Computed values

PBE run on BiSb5Te9, ultrathin sheet, +2% uniaxial strain along a shortest lattice vector, other dimensions held finished: E_vac − E_CBM = 4.56 eV
HSEsol run on Sn3V2O8, ultrathin sheet, +1.2% biaxial strain in its plane finished: E_vac − E_CBM = 3.19 eV
PBE run on CrCl3, sheet finished: E_vac − E_CBM = 4.92 eV
r2SCAN run on bismuth trisulfide (Bi2S3), ultrathin sheet, -2% biaxial strain in its plane finished: E_vac − E_CBM = 4.14 eV
rSCAN run on PtSSe, sheet (remark: doubtful) finished: E_vac − E_CBM = 4.98 eV
r2SCAN run on molybdenum diselenide (MoSe2), ultrathin sheet finished: E_vac − E_CBM = 4.04 eV
PBE run on InCl3, sheet finished: E_vac − E_CBM = 4.41 eV
HSE06@PBE run on arsenic(III) telluride (As2Te3), ultrathin sheet finished: E_vac − E_CBM = 3.40 eV
r2SCAN run on lead(II) selenide (PbSe), ultrathin sheet finished: E_vac − E_CBM = 2.94 eV
PBE run on PbO, sheet finished: E_vac − E_CBM = 1.86 eV
r2SCAN run on Mo2SeS3, sheet, +0.8% biaxial strain in its plane (remark: doubtful) finished: E_vac − E_CBM = 3.98 eV
r2SCAN run on bismuth iodide (BiI3), ultrathin sheet finished: E_vac − E_CBM = 3.90 eV
PBEsol run on Pt3TeS2Se3, ultrathin sheet, +2% biaxial strain in its plane finished: E_vac − E_CBM = 4.40 eV
LDA run on Mo3Se5S, sheet (remark: doubtful) finished: E_vac − E_CBM = 4.29 eV
PBE0@PBE run on GaSe, sheet, +2.25% biaxial strain in its plane finished: E_vac − E_CBM = 3.59 eV
WC run on BiSbS3, sheet (remark: doubtful) finished: E_vac − E_CBM = 5.27 eV
PBEsol run on gallium(II) sulfide (GaS), ultrathin sheet finished: E_vac − E_CBM = 4.15 eV
HSE06 run on TiSnS4, ultrathin sheet finished: E_vac − E_CBM = 6.17 eV
PBEsol run on platinum ditelluride (PtTe2), ultrathin sheet, +0.75% uniaxial strain along a shortest lattice vector finished: E_vac − E_CBM = 4.06 eV
PBEsol run on Ti2MoS4Se2, sheet (remark: doubtful) finished: E_vac − E_CBM = 6.06 eV
r2SCAN run on HfSeTe, ultrathin sheet finished: E_vac − E_CBM = 4.71 eV
PBE run on VSe2, sheet, on the lattice of MoSe2 finished: E_vac − E_CBM = 5.31 eV
HSE06@PBE run on Hf2S3Se, ultrathin sheet, +3% uniaxial strain in its plane, at right angles to a shortest lattice vector finished: E_vac − E_CBM = 4.65 eV
PBE run on GeBi2STe3, ultrathin sheet (remark: doubtful) finished: E_vac − E_CBM = 4.27 eV